bare ruthenium(0001), reaction [C4H9S]* + Ru(chd)(CO)3 → [C4H9S]Ru(chd)(CO)2* + CO (Ru(chd)(CO)3 = tricarbonyl(1,3-cyclohexadiene)ruthenium) at a full inhibitor layer of butanethiol (bound by BuSH → C4H9S* + ½ H2; 5.7 per nm²), less one molecule per cell,, surface cell area 1.57 nm², p = 10 Pa; transition-state theory on r2SCAN+rVV10 (remark: not checked against measurements; from a constrained structure, not a true saddle; the top may be a constrained point on the way into the layer; with estimated vibrations); log10 of the prefactor of the reaction from the adsorbed state in s⁻¹ at 250 °C: 12.1; common logarithm of the forward reaction rate coefficient (per second, from the adsorbed state) at 250 °C: -20.5
NH₂/NH-terminated amorphous Si₃N₄ (4.3 NH₂/nm², 4.3 NH/nm²), reaction RuO4 → RuO4* (in which the surface's Si-N bond parts) at a full inhibitor layer of HCOOH (bound by HCOOH + NH2* → CHO2* + NH3; 4.3 per nm²), less one molecule per cell,, surface cell area 1.16 nm², p = 10 Pa; transition-state theory on r2SCAN+rVV10 (remark: not checked against measurements; a higher saddle may lie on the way; from a constrained structure, not a true saddle; its edge-sharing tetrahedra may be unusually reactive; one patch of a glass that a learned potential made; the slab has a lower form; with estimated vibrations); log10 of the prefactor of the reaction from the adsorbed state in s⁻¹ at 250 °C: 12.3; common logarithm of the forward reaction rate coefficient (per second, from the adsorbed state) at 250 °C: -11.9
amorphous HfO2 with 6.7 OH per nm², reaction O-H* + HfCp2Me2 → O-Hf(C5H5)Me2* + CpH (HfCp2Me2 = bis(cyclopentadienyl)dimethylhafnium) at a full inhibitor layer of acetylacetone (enol) (bound by Hacac + OH* → C5H7O2* + H2O; 3.3 per nm²), 1.19 nm² cell, gas at 10 Pa; transition-state theory on r2SCAN+rVV10 (remark: not checked against measurements; from a constrained structure, not a true saddle; one patch of a glass that a learned potential made; with estimated vibrations); log10 of the prefactor of the reaction from the adsorbed state in s⁻¹ at 250 °C: 11.3; common logarithm of the forward reaction rate coefficient (per second, from the adsorbed state) at 250 °C: -28.8
bare copper(111), reaction Hf(OtBu)4 → Hf(OtBu)3* + OtBu* (Hf(OtBu)4 = tetrakis(tert-butoxo)hafnium) at a full inhibitor layer of acetylacetone (enol) (bound by Hacac → C5H7O2* + ½ H2; 2.7 per nm²), surface cell area 1.48 nm², p = 10 Pa; transition-state theory on r2SCAN+rVV10 (remark: not checked against measurements; an unconfirmed saddle; the inhibitors move aside, over an unknown barrier; with estimated vibrations); log10 of the prefactor of the reaction from the adsorbed state in s⁻¹ at 250 °C: 12.7; common logarithm of the forward reaction rate coefficient (per second, from the adsorbed state) at 250 °C: -4.4
bare tungsten(110), reaction HfCp(NMe2)3 → Hf(C5H5)(NMe2)2* + NMe2* (HfCp(NMe2)3 = (cyclopentadienyl)tris(dimethylamido)hafnium) at a full inhibitor layer of isopropanol (bound by iPrOH → C3H7O* + ½ H2; 4.0 per nm²), less one molecule per cell,, surface cell area 1.48 nm², p = 10 Pa; transition-state theory on r2SCAN+rVV10 (remark: not checked against measurements; an unconfirmed saddle; the inhibitors move aside, over an unknown barrier; with estimated vibrations); log10 of the prefactor of the reaction from the adsorbed state in s⁻¹ at 250 °C: 8.2; common logarithm of the forward reaction rate coefficient (per second, from the adsorbed state) at 250 °C: -15.2
a-SiO₂ with a Si-CH₃ coverage of 4.1 nm⁻², reaction RuO4 → RuO4 (which only trades O with the surface, and is left with no bond to it), surface cell area 1.45 nm², p = 10 Pa; transition-state theory on r2SCAN+rVV10 (remark: this method missed its lab check on sticking probabilities; a lower path may exist; a lower, reacted state exists; may include the release of crowding strain; one patch of a glass that a learned potential made; the saddle may be that of another motion; the slab may have a lower form; with estimated vibrations); log10 of the prefactor of the reaction from the adsorbed state in s⁻¹ at 250 °C: 11.6; common logarithm of the forward reaction rate coefficient (per second, from the adsorbed state) at 250 °C: -11.7
amorphous Al₂O₃ surface with an OH density of 7.2 nm⁻², reaction O-[C3H9Si]* + AlMe2(OiPr) → O-AlMe(OiPr)* + [C3H9Si]Me (AlMe2(OiPr) = isopropoxodimethylaluminium) at a full inhibitor layer of (dimethylamino)trimethylsilane (bound by SiMe3(NMe2) + H* → SiC3H9* + C2H7N; 2.7 per nm²), surface cell area 1.11 nm², p = 10 Pa; transition-state theory on r2SCAN+rVV10 (remark: not checked against measurements; one patch of a glass that a learned potential made; the slab has a lower form; with estimated vibrations); log10 of the prefactor of the reaction from the adsorbed state in s⁻¹ at 250 °C: 13.1; common logarithm of the forward reaction rate coefficient (per second, from the adsorbed state) at 250 °C: -1.5
bare TiN(100), reaction [C4H9O3P]H* + MoOCl4 → [C4H9O3P]MoOCl3* + HCl at a full inhibitor layer of butylphosphonic acid (bound by BuPO3H2 → PC4H10O3* + ½ H2; 5.6 per nm²), 1.78 nm² cell, gas at 10 Pa; transition-state theory on r2SCAN+rVV10 (remark: not checked against measurements; each molecule is taken to wait as the bound ion; from a constrained structure, not a true saddle; its electronic state is in doubt; the adsorbed precursor is ionized, so this holds only at about one per cell; with estimated vibrations); log10 of the prefactor of the reaction from the adsorbed state in s⁻¹ at 400 °C: 10.9; common logarithm of the forward reaction rate coefficient (per second, from the adsorbed state) at 400 °C: -35.0
amorphous Ta₂O₅ surface with an OH density of 4.7 nm⁻², reaction O-H* + HfCp2Cl2 → O-Hf(C5H5)Cl2* + CpH (HfCp2Cl2 = dichlorobis(cyclopentadienyl)hafnium), surface cell area 1.27 nm², p = 10 Pa; transition-state theory on r2SCAN+rVV10 (remark: this method missed its lab check on sticking probabilities; one patch of a glass that a learned potential made; the slab has a lower form; with estimated vibrations); log10 of the prefactor of the reaction from the adsorbed state in s⁻¹ at 250 °C: 11.8; common logarithm of the forward reaction rate coefficient (per second, from the adsorbed state) at 250 °C: 1.9
bare molybdenum(110), reaction [C5H7O2]* + MoO2Cl2 → Cl* + [C5H7O2]MoO2Cl* at a full inhibitor layer of acetylacetone (enol) (bound by Hacac → C5H7O2* + ½ H2; 3.3 per nm²), surface cell area 1.54 nm², p = 10 Pa; transition-state theory on r2SCAN+rVV10 (remark: not checked against measurements; an unconfirmed saddle; the adsorbed precursor is ionized, so this holds only at about one per cell; with estimated vibrations); log10 of the prefactor of the reaction from the adsorbed state in s⁻¹ at 400 °C: 11.5; common logarithm of the forward reaction rate coefficient (per second, from the adsorbed state) at 400 °C: 0.5
amorphous TiO₂ surface with an OH density of 4.1 nm⁻², reaction O-[C4H12NSi]* + Ru(EtCp)2 → O-Ru(EtCp)* + [C4H12NSi]EtCp* (Ru(EtCp)2 = bis(ethylcyclopentadienyl)ruthenium) at a full inhibitor layer of bis(dimethylamino)dimethylsilane (bound by SiMe2(NMe2)2 + H* → SiC4H12N* + C2H7N; 2.0 per nm²), surface cell area 1.46 nm², p = 10 Pa; transition-state theory on r2SCAN+rVV10 (remark: not checked against measurements; one patch of a glass that a learned potential made; with estimated vibrations); log10 of the prefactor of the reaction from the adsorbed state in s⁻¹ at 250 °C: 12.7; common logarithm of the forward reaction rate coefficient (per second, from the adsorbed state) at 250 °C: -20.4
OH-terminated a-WO₃ (4.1 OH/nm²) as a model for tungsten native oxide, reaction HfCp(NMe2)3 → Hf(C5H5)(NMe2)2* + NMe2* (HfCp(NMe2)3 = (cyclopentadienyl)tris(dimethylamido)hafnium), surface cell area 1.46 nm², p = 10 Pa; transition-state theory on r2SCAN+rVV10 (remark: this method missed its lab check on sticking probabilities; one patch of a glass that a learned potential made; with estimated vibrations); log10 of the prefactor of the reaction from the adsorbed state in s⁻¹ at 250 °C: 13.1; common logarithm of the forward reaction rate coefficient (per second, from the adsorbed state) at 250 °C: 9.9
wurtzite CoO(0001) with 5.7 bridging OH per nm² (a model of native cobalt oxide), reaction [C6H5N]H* + Ru(EtCp)2 → [C6H5N]Ru(EtCp)* + EtCpH (Ru(EtCp)2 = bis(ethylcyclopentadienyl)ruthenium) at a full inhibitor layer of aniline (bound by aniline + OH* → C6H6N* + H2O; 3.6 per nm²), surface cell area 1.40 nm², p = 10 Pa; transition-state theory on r2SCAN+rVV10 (remark: not checked against measurements; from a constrained structure, not a true saddle; with estimated vibrations); log10 of the prefactor of the reaction from the adsorbed state in s⁻¹ at 250 °C: 13.3; common logarithm of the forward reaction rate coefficient (per second, from the adsorbed state) at 250 °C: -39.1